optB88-vdW//rev-vdW-DF2 run on CH3CHOH adsorbed on Ir(111) precovered with 1.9 hfac per nm², 1.61 nm² cell, hfac: hexafluoroacetylacetonate (remark: the same calculation in rev-vdW-DF2 missed its lab check on clean surfaces; the clean surface's cell may differ in width) finished: E_ads − E_ads(clean surface), positive if weaker = -0.05 eV
r²SCAN+rVV10//rev-vdW-DF2 run on CH3CH2OH adsorbed on the Mo(110) surface with 2.3 preadsorbed EtCp ligands per nm², 1.75 nm² cell (remark: the same calculation in rev-vdW-DF2 missed its lab check on clean surfaces; the clean surface's cell may differ in width; it binds differently on the clean surface) finished: E_ads − E_ads(clean surface), positive if weaker = 0.52 eV
rev-vdW-DF2 run on Rh(MeCp)(chd) adsorbed on Rh(111) precovered with 5.7 NH per nm², 1.57 nm² cell, chd: 1,3-cyclohexadiene (remark: this method missed its lab check on clean surfaces; it binds differently on the clean surface) finished: E_ads − E_ads(clean surface), positive if weaker = 0.51 eV
optB88-vdW//rev-vdW-DF2 run on SiH3CH3 on Si-terminated tetragonal MoSi2(112) with 1.8 C6H6 nm⁻² preadsorbed, 1.65 nm² cell (remark: the same calculation in rev-vdW-DF2 missed its lab check on clean surfaces; the clean surface's cell may differ in width) finished: E_ads − E_ads(clean surface), positive if weaker = -0.15 eV
optB88-vdW//rev-vdW-DF2 run on (CH3)2NNH2 adsorbed on Ru(0001) precovered with 1.9 chd per nm², 1.59 nm² cell, chd: 1,3-cyclohexadiene (remark: the same calculation in rev-vdW-DF2 missed its lab check on clean surfaces; the clean surface's cell may differ in width) finished: E_ads − E_ads(clean surface), positive if weaker = 0.42 eV